When PtSn2S3Se3 [P3m1] is calculated with mTASK, the harmonic average of the effective mass of holes over crystal directions is 1.317 m0. When Cs4MoWO4S4 [C2] is calculated with mTASK (remark: doubtful), the harmonic average of the effective mass of holes over crystal directions is 3.200 m0.